Computed values

DFT (PBEsol) run on BaRaPdO3 (C2/c) finished: bulk modulus K = 96 GPa
DFT-LDA run on Li2CdZnSb2 (R3m) finished: bulk modulus K = 50 GPa
HSE06 hybrid DFT run on Mg2LaAg (F-43m) finished: bulk modulus K = 46 GPa
DFT (PBEsol) run on YSbO4 (I4_1/amd) finished: bulk modulus K = 130 GPa
MACE-MPA-0 (machine-learned potential) run on La3Y3Zn3AlSn2 (Imm2) finished: bulk modulus K = 54 GPa
DFT-LDA run on MgHfIrAl (F-43m) finished: bulk modulus K = 171 GPa
PET-OMat-S (machine-learned potential) run on Rb2NaInCl4 (P2/m) finished: bulk modulus K = 16 GPa
PET-OMAD-S (machine-learned potential) run on YMoN3 (P2_1/m) finished: bulk modulus K = 130 GPa